Ru_Sc at the Σ5 (310)[001] STGB in L1₂ Al₃Sc, one solute atom per 1.06 nm² / r2SCAN (remark: not checked against measurements; the solute relaxes over 1 Å off that site) / E_seg at the most stable segregation site, relative to a substitutional site in bulk Al₃Sc (negative if bound): -1.08 eV